Q: What does r²SCAN molecular dynamics give for one impact of a neutral 50 eV Ar atom on Si(100)-(2×1), with one Cl on each dimer atom (incident along the normal, aimed at a point 0.1 Å from the highest atom, which is Cl, on a line that passes 0.10 Å from Cl 1.9 Å above the top and 0.67 Å from Si at the top, slab at 0 K) (remark: not checked against measurements; one trajectory, not a mean)?
A: The number of the slab's bonds left broken (between the atoms that remain, after relaxing) is 8 and the number of new bonds in the slab (between the atoms that remain, after relaxing) is 9.

Q: What does transition-state theory on r²SCAN+rVV10 give for the reaction O-H* + MoOCl4 → O-MoOCl3* + HCl at a full inhibitor layer of ethanol (bound by EtOH + OH* → C2H5O* + H2O; 3.4 per nm²) on amorphous SiO2 surface with an OH density of 4.1 nm⁻² (1.45 nm² cell, gas at 10 Pa) (remark: not checked against measurements; one patch of a glass that a learned potential made; the slab has a lower form; with estimated vibrations)?
A: The lg(r_net / s⁻¹) per site, competing pathways excluded, T = 250 °C is -12.3, the lg(r_net / s⁻¹) per site, competing pathways excluded, T = 400 °C is -9.8 and the lg(r_net / s⁻¹) per site, competing pathways excluded, T = 550 °C is -8.2.